{"formula": "ordered CoGe0.25Si0.75", "sg": "R3, #146", "case": "neutral Co on the Ge site, 32-atom cell, from the pure elements", "xc": "PBEsol", "E_form [eV]": 1.31}
{"formula": "TaNbMoSi6", "sg": "P2, #3", "case": "neutral vacancy on the Nb sublattice, 36-atom cell, from the pure elements", "xc": "PET-OMAD-S (machine-learned potential)", "E_form [eV]": 3.61}
{"formula": "In2PAs", "sg": "I-42d", "case": "neutral P-on-In antisite, 32-atom cell, from the pure elements", "xc": "PBEsol+D3(BJ)", "remark": "doubtful: it includes the strain energy of another functional's geometry", "E_form [eV]": 2.19}
{"formula": "Zn3SSeTe", "sg": "P3m1, #156", "case": "neutral vacancy on the S sublattice, under +0.75% of biaxial strain in the (0001) plane (on the ordered crystal's own axes), 24-atom cell, from the pure elements", "xc": "MACE-MPA-0 (machine-learned potential)", "E_form [eV]": 3.28}
{"formula": "ordered Mg0.5Cd0.5Ag", "sg": "Fm-3m, #225", "case": "neutral Mg on the Cd site, 32-atom cell, from the pure elements", "xc": "r²SCAN+rVV10", "remark": "doubtful: it includes the strain energy of another functional's geometry", "E_form [eV]": -0.23}
{"formula": "θ-tantalum(III) nitride", "case": "neutral N self-interstitial, 36-atom cell, N-rich", "xc": "PET-MAD-S 1.6 (machine-learned potential)", "E_form [eV]": 4.08}
{"formula": "half-Heusler MgCuSn", "case": "neutral vacancy on the Sn sublattice, 24-atom cell, from the pure elements", "xc": "PET-OMAD-S (machine-learned potential)", "E_form [eV]": 2.29}
{"formula": "TaTi3Si4", "sg": "Pmmm, #47", "case": "neutral vacancy on the Si sublattice (site 1 of 2), 32-atom cell, from the pure elements", "xc": "PBE", "remark": "doubtful: it includes the strain energy of another functional's geometry", "E_form [eV]": 1.95}
{"formula": "ZrMoN2", "sg": "P-6m2, #187", "case": "neutral Mo on the Zr site, 32-atom cell, from the pure elements", "xc": "PBE", "remark": "doubtful: it includes the strain energy of another functional's geometry", "E_form [eV]": 2.92}
{"formula": "Lu2Si2O7", "sg": "C2/m", "case": "neutral Si vacancy, 33-atom cell, from the pure elements", "xc": "MACE-MPA-0 (machine-learned potential)", "E_form [eV]": 15.27}
{"formula": "PbSi5C6", "sg": "P3m1, #156", "case": "neutral Si on the C site (site 2 of 6), 36-atom cell, from the pure elements", "xc": "PBEsol", "E_form [eV]": 2.74}
{"formula": "HfNbCN", "sg": "P-6m2", "case": "neutral Hf vacancy, 32-atom cell, from the pure elements", "xc": "PBEsol", "E_form [eV]": 5.37}